Formula  Space group  Case  Functional  Remark  Result  experimental value
ordered RuAs1.5P0.5  Pm  -  WC  -  effective mass of electrons 0.71 m0  -
MnCo2Pt5Ni2  P2/m  -  PBEsol+SOC  -  magnetization M 1.01 μB per atom  -
Sr4Mg4SnSb3  Pm  -  PET-OMAD-S (machine-learned potential)  -  cell volume per atom 28.8 Å3/atom  -
delta-AuSn  -  -  HSE  -  calculated band gap 0.00 eV  band gap 0 eV (B8_1, a metal, no gap)
ordered SnS1.25Te0.75  P3m1  -  LDA  -  N(E) within ~0.4 eV of E_F 0.289 states/eV per atom  -
ZnN6  C2  -  HSE  -  a-axis lattice constant 11.17 angstrom; b-axis lattice constant 5.748 angstrom; c 7.230 angstrom; ρ 2.379 g/cm^3; mean nearest-neighbour (NN) spacing 1.281 angstrom; conventional unit cell angle β 116.0 deg  -
Ag2Al2S2TeSe  P1  P1 site ordering, fraction of unlike pairs = 50%  r2SCAN0  doubtful: it includes the strain energy of another functional's geometry  energy difference ΔE with respect to the P1 arrangement having 67% dissimilar-atom pairs 193.2 meV atom⁻¹  -
In3Al5Sb7As  R3m  -  mBEEF  doubtful: it includes the strain energy of another functional's geometry  ΔH_f -0.26 eV per atom  -
SnTe2  R-3m  -  r2SCAN+D3(BJ)  -  N(E) within ~0.2 eV of E_F 0.326 states/eV per atom  -
LaAgSeSO8  P3m1  (0001) biaxial strain, ε = -2.4%  HSE  -  cell volume per atom 15.6 Å3/atom  -
CoPt2Ni5  I4/mmm  -1.5% uniaxial deformation along [001]  r²SCAN  -  cell volume per atom 11.9 Å3/atom  -
Ru2TaVO8  Imm2  -  GGA-PBEsol  -  N(E) within ~0.4 eV of E_F 0.418 states/eV per atom  -